Simulation summary

MgZnSe2 (P-4m2), Pd on Mg's site, an ordered alloy, in the growth that favours it most, with chemical potentials relative to the elements of -0.26 eV for Pd and -2.44 eV for Mg / r2SCAN+rVV10 with HSE06 band edges (remark: an unsure finite-size correction; not checked against measurements) / formation energy with Fermi level at valence band top (charge +3) 1.48 eV